Simulation summary

[PBE] BaCCd2Te in P3m1 (remark: without LO-TO splitting): maximum zone-center phonon frequency (no LO-TO splitting) = 389 cm⁻¹
[PBEsol] CdHgSTe in R3m (remark: without LO-TO splitting): maximum zone-center phonon frequency (no LO-TO splitting) = 259 cm⁻¹